| crystal | space group | system | method | remark | result |
|---|---|---|---|---|---|
| Ga12Sn3Sb6TeS2 | Fmm2 | - | GGA-PBEsol | - | volumetric mass density 5.330 g/cm^3; ⟨dNN⟩ 2.558 Å; length of lattice vector a 8.546 Å; lattice parameter b 25.58 Å; c lattice constant 12.06 Å; average distance d_avg from Te to the 4 nearest atoms 2.780 Å |
| tetragonal ScPdNi2 | P4/mmm | point defect Cu_Pd, 1 in 8 | r²SCAN | doubtful: the average over energy may be far from the value at the Fermi level itself, and can even change the other way | spin polarisation near the Fermi level -51.86 % |
| monoclinic Ru5Rh(100) surface | C2/m | 14.1 Å film | r²SCAN | - | DOS within ~0.2 eV of EF 1.011 states/eV per atom |
| TaS2 | - | point defect N_S in a sheet, 7.14% N | HSE | doubtful: the average over energy may be far from the value at the Fermi level itself, and can even change the other way | DOS within ~0.4 eV of EF 0.082 states/eV per atom |
| In2GaAs3 | R3 | Fe substituting for Ga (site 1 of 2), 1 in 4 | SevenNet-l3i5 (machine-learned potential) | - | substitution energy 1.44 eV |
| monoclinic Ag2Cu | C2/m | point defect Pd_Ag (site 3 of 3), 1 in 24 | SevenNet-l3i5 (machine-learned potential) | - | substitution energy -0.21 eV |
| YZrN2 | P4/mmm | Ti substituting for Y, 1 in 8 | r²SCAN | - | DOS within ~0.4 eV of EF 0.257 states/eV per atom |
| L10 TaIr(110) surface | - | 4.0 Å film | GGA-PBEsol | - | E_surf 3.15 J/m2 |
| monoclinic PdAuAg | C2 | - | EAM (force field) | - | K0 157 GPa |
| tetragonal TiCuSb | I4/mmm | point defect V_Ti[0], 30-atom cell | HSE | - | DOS within ~0.4 eV of EF 0.384 states/eV per atom |
| orthorhombic Cd5SeTe4(010) surface | Imm2 | 11.3 Å film | HISS | - | ionisation energy 6.04 eV |
| orthorhombic SnTeS4 | Pmn2_1 | two-dimensional (2D) nanosheet, 1 layer | r2SCAN+D3(BJ) | doubtful | conduction-band effective mass 0.44 mₑ |